{"formula": "(111)-oriented CoSi2 with a bare surface ending in the atomic planes Si, Co, Si", "case": "surface Si atom (bonded to H, 3 Co and 3 Si; level with the adsorbate-free surface's top heavy atom) beside reacted SiHMe3 (split into C3H9Si (on Co) and H (on Co and Si)), θ = 0.91 nm⁻²", "xc": "r²SCAN+rVV10", "remark": "other products may be lower", "bond distance R(Si–H) [Å]": 1.71, "shortest Si–Co bond [Å]": 2.21, "longest Si–Co bond length [Å]": 2.24, "bonded Si–Si distance [Å]": 2.60}
{"formula": "(2×1)-reconstructed Si(100) surface with each dimer atom capped by one H", "case": "surface Si atom (bonded to H and 2 Si, and to Si of the adsorbate; 0.1 Å above the adsorbate-free surface's top heavy atom; one of 2 alike) beside reacted SiF2 (inserted into a surface Si-Si bond), θ = 0.85 nm⁻²", "xc": "r²SCAN+rVV10", "remark": "other products may be lower", "bond distance R(Si–H) [Å]": 1.50, "bonded Si–Si distance [Å]": 2.35, "surface–adsorbate Si–Si bond distance [Å]": 2.34}